Simulation summary

NbSiSe (P4/nmm); r²SCAN; volume: 19.1 Å³ per atom
Si(BO3)Cl (P-1); r²SCAN; calculated excess of a free layer's least direct gap over its band gap: 0.00 eV; depth of a free layer's highest filled level below the vacuum's: 8.33 eV; step in the vacuum level across a free layer: 0.53 eV; calculated excess of a free layer's band gap over the crystal's: 0.40 eV; net moment of a free layer: 0 μB per nm²